{"compound": "TiCrMnC", "space_group": "P4/nmm", "system": "(111) surface", "method": "r²SCAN", "surface energy [J m-2]": 2.00}
{"compound": "MgTaO3", "space_group": "Pbcn", "method": "r²SCAN", "mass per unit volume [g/cc]": 7.64, "E_compound − E_competing phases [meV/atom]": 38, "cohesive energy [eV/atom]": 6.59}
{"compound": "SrFeMoO4", "space_group": "Pmc21", "method": "r²SCAN+U", "magnetic moment per atom [Bohr magnetons per atom]": 0.29}
{"compound": "Sc2W", "space_group": "I4/mmm", "method": "r²SCAN", "mass per unit volume [g/cc]": 7.15, "E_compound − E_competing phases [meV/atom]": 363, "cohesive energy [eV/atom]": 4.98, "N(E_F) [per eV per atom]": 1.41}
{"compound": "AlOsO4", "space_group": "C2/m", "method": "r²SCAN", "V/N [Å3/atom]": 9.8}
{"compound": "CaBi2ZrS6", "space_group": "P2/c", "method": "r²SCAN", "V/N [Å3/atom]": 27.5}
{"compound": "Sm2Cr2Co15", "space_group": "R-3m", "method": "r²SCAN", "remark": "4f moments left out", "magnetic moment per atom [Bohr magnetons per atom]": 1.21}
{"compound": "Co2TaO6", "space_group": "P-31m", "method": "r²SCAN", "maximum local moment m_max [μ_B]": 0.32, "magnetisation μ_0M [T]": 0.14, "absolute value of the spin polarization at E_F [%]": 100, "energy change from FM to the most stable non-FM ordering [meV per magnetic atom]": 21}
{"compound": "Ti2Nb3C", "space_group": "I4/mmm", "method": "r²SCAN", "maximum local moment m_max [μ_B]": 0.84, "magnetisation μ_0M [T]": 0.00, "absolute value of the spin polarization at E_F [%]": 0.00, "energy change from FM to the most stable non-FM ordering [meV per magnetic atom]": -12}
{"compound": "Nd4Cu5O11", "space_group": "C2/m", "method": "r²SCAN+U", "shear modulus G [GPa]": 50, "E [GPa]": 134}
{"compound": "Sr2Lu2O5", "space_group": "P21/m", "method": "r²SCAN", "V/N [Å3/atom]": 14.9}
{"compound": "Pd3RhSe4", "space_group": "P2/m", "method": "r²SCAN", "remark": "the magnetic order is undecided", "magnetic moment per atom [Bohr magnetons per atom]": 0.05}